First-principles data

HfSeTe (C2/m), S substituting for Se, 1 in 12 by r²SCAN+D3(BJ) (remark: doubtful: the average over energy may be far from the value at the Fermi level itself, and can even change the other way) → electronic density of states near the Fermi level (within about 0.4 eV) 0.103 states/eV per atom
TiSi2 (No. 153), point defect As_Ti, 1 in 9 by r²SCAN+rVV10 → electronic density of states near the Fermi level (within about 0.4 eV) 0.384 states/eV per atom
2H-NbS2 by PBEsol → electronic density of states near the Fermi level (within about 0.4 eV) 0.715 states/eV per atom
La2Ir4GeSi3 (No. 115), point defect V_La^{×}, 30-atom cell by PBEsol → electronic density of states near the Fermi level (within about 0.4 eV) 0.515 states/eV per atom
PtAg3 (No. 221), point defect Re_Ag, 1 in 24 by HSE06 → electronic density of states near the Fermi level (within about 0.4 eV) 0.280 states/eV per atom
Ru2Al3 (No. 139) by LDA → electronic density of states near the Fermi level (within about 0.4 eV) 0.339 states/eV per atom
La2PdCu3As4 (No. 115), point defect Ba_La, 1 in 8 by HSE06 → electronic density of states near the Fermi level (within about 0.4 eV) 0.214 states/eV per atom
TbRuGa3 (No. 221) by MS1 → electronic density of states near the Fermi level (within about 0.4 eV) 0.530 states/eV per atom, near-EF spin polarization -29.54 %, largest on-site spin moment 5.837 μ_B
Rh2NiInC (P4/mmm) by r2SCAN → electronic density of states near the Fermi level (within about 0.4 eV) 0.559 states/eV per atom
TiTa2Nb3C3 (No. 146) by r²SCAN+D3(BJ)+SOC → electronic density of states near the Fermi level (within about 0.4 eV) 0.498 states/eV per atom
PdAuAgIn (No. 119), point defect Cd_Pd, 12.5% Cd by r2SCAN → electronic density of states near the Fermi level (within about 0.4 eV) 0.328 states/eV per atom
La2CuGa4Al3 (No. 115), point defect V_La^{×}, 30-atom cell by HSE06 (remark: doubtful: the average over energy may be far from the value at the Fermi level itself, and can even change the other way) → electronic density of states near the Fermi level (within about 0.4 eV) 0.256 states/eV per atom
Zr2SeTe3 (P-3m1) by HSE06+D3(BJ) → electronic density of states near the Fermi level (within about 0.4 eV) 0.137 states/eV per atom
Zr3TiO (No. 221), point defect V_O^{×}, 35-atom cell by HSE06 → electronic density of states near the Fermi level (within about 0.4 eV) 0.684 states/eV per atom
CeNiB4 (No. 139), point defect V_Ce^{×} (21-fold site), 24-atom cell by rVV10 → electronic density of states near the Fermi level (within about 0.4 eV) 1.104 states/eV per atom
ZrGaAl2 (No. 139), point defect Al_Zr^{×}, 36-atom cell by r²SCAN+SOC → electronic density of states near the Fermi level (within about 0.4 eV) 0.296 states/eV per atom
CdI2-type PdTe2, point defect In_Pd, 1 in 9 by HSE06 → electronic density of states near the Fermi level (within about 0.4 eV) 0.408 states/eV per atom
Mg5Ni (No. 189) by HSE06 → electronic density of states near the Fermi level (within about 0.4 eV) 0.330 states/eV per atom
Zr3NbN3 (Cmcm) by WC → electronic density of states near the Fermi level (within about 0.4 eV) 0.471 states/eV per atom
Ti5V7 (No. 164) by HSE06 → electronic density of states near the Fermi level (within about 0.4 eV) 1.516 states/eV per atom
Nb8AsP7 (No. 35) by r2SCAN → electronic density of states near the Fermi level (within about 0.4 eV) 0.240 states/eV per atom
Ti2NbCo6Pt3 (No. 6), point defect Cu_Pt (next to 8 Co, 2 Nb and 2 Ti), 1 in 6 by HSE06 → electronic density of states near the Fermi level (within about 0.4 eV) 0.345 states/eV per atom, near-EF spin polarization 11.11 %, net magnetic moment of the simulation cell (spin only) 9.341 μ_B, largest on-site spin moment 1.871 μ_B
Ge3Sb2Se2Te4 (Cm), neutral Te-on-Ge antisite (site 2 of 3), 33-atom cell by rVV10 (remark: doubtful: it relaxed to a cell whose proportions differ from the given one's by over 8%) → electronic density of states near the Fermi level (within about 0.4 eV) 0.327 states/eV per atom
La2Rh4AuAs3 (No. 115), point defect V_Rh^{×} (site 3 of 3), 30-atom cell by PBEsol → electronic density of states near the Fermi level (within about 0.4 eV) 0.609 states/eV per atom